Simulation summary

| Compound | System | Functional | Remark | Binding energy offset of the hafnium 4f7/2 photoemission peak from the substrate's own peak [eV] |
|---|---|---|---|---|
| fluorinated monoclinic HfO₂(-111) surface (18.3 F/nm²) | surface Hf atom (bonded to 3 O and 4 F; 2.2 Å below the surface's top heavy atom; one of 3 alike) | PBEsol ΔSCF on r2SCAN+rVV10 geometries | its lab check passed, but had no case like this; the surface is metastable, as it has a lower form; less sure for a transition metal in a compound | 0.90 |